O vacancy with added H near the amorphous SiO<sub>2</sub>/amorphous InGaZnO<sub>4</sub> interface, z = 0.3 Å into amorphous SiO<sub>2</sub>, with z = 0 at interface 1
functional: HSE
remark: one site in one model; the passivant doesn't stay bonded at the defect; its depth differs with its charge; this method missed its lab check
thermodynamic transition level ε(+3/+1) relative to the valence band maximum of amorphous InGaZnO<sub>4</sub>: 2.11 eV

O vacancy with added N near the amorphous Al<sub>2</sub>O<sub>3</sub>/amorphous InGaZnO<sub>4</sub> interface, z = 0.7 Å into amorphous InGaZnO<sub>4</sub>, with z = 0 at interface 2
functional: HSE
remark: one site in one model; a metastable level; the glass itself may hold the carrier; includes a wider rearrangement of the stack; an unsure charge correction; this method missed its lab check
thermodynamic transition level ε(+3/+2) relative to the valence band maximum of amorphous InGaZnO<sub>4</sub>: 1.63 eV
thermodynamic transition level ε(+2/+1) relative to the valence band maximum of amorphous InGaZnO<sub>4</sub>: 0.77 eV